Within r2SCAN+rVV10, a Si dangling bond backed by two O and one Si near the SiO2/Si(110) interface (1.4 Å into the amorphous SiO2 from interface 1, total charge 0, reaction: Si-Cl + H2O → Si-OH + HCl) (remark: one path at one site in one model; a higher saddle may be missing; not checked against measurements) is found to have an Ea,fwd of 1.08 eV and a back-reaction barrier, Eb,rev of 1.11 eV. Within HSE06, a Ge dangling bond (backed by two Si and one Ge) near the interface of SiO2 on relaxed Si0.5Ge0.5(001) (0.5 Å into the Si0.5Ge0.5 from interface 2, total charge +1, reaction: Ge-H + H in a bond of the channel → bare Ge + H2) (remark: one path at one site in one model; the reactants have a lower arrangement; this method missed its lab check) is found to have an Ea,fwd of 0.92 eV and a reaction energy, ΔE of 0.10 eV. Within r2SCAN, a Ge dangling bond (backed by two Ge and one O) near the interface of Al2O3 on Ge(001) (0.3 Å into the Ge from interface 2, the lower (001) face of Ge against Al2O3, total charge 0, reaction: Ge-H → bare Ge + H on a nearby anion) (remark: one path at one site in one model; not checked against measurements) is found to have an Ea,fwd of 0.46 eV. Within LC-ωPBE, a C DB backed by three Si atoms near the interface of SiO2 with the polar faces of 4H-SiC, interface model 4 (0.7 Å into the 4H-SiC from interface 2, the C face, (000-1), of 4H-SiC against SiO2, total charge 0, reaction: C• + H2 → C-H + H) (remark: one path at one site in one model; the same calculation in HSE06 missed its lab check) is found to have an Ea,fwd of 0.47 eV, a back-reaction barrier, Eb,rev of 0.51 eV and a reaction energy, ΔE of -0.04 eV.